compound & symmetry & method & volume per atom [Å³ per atom] \\
\hline
Mg$_{3}$Zn$_{5}$O$_{8}$ & Pm, No. 6 & r²SCAN & 11.8 \\
V$_{4}$CrW & P2/m, No. 10 & GGA-PBEsol & 13.1 \\
InAl$_{4}$AsSb$_{3}$P & Cm, No. 8 & PET-OMat-S (machine-learned potential) & 27.9 \\
Sr$_{6}$Zn$_{5}$Al & Cmmm, No. 65 & r²SCAN & 29.7 \\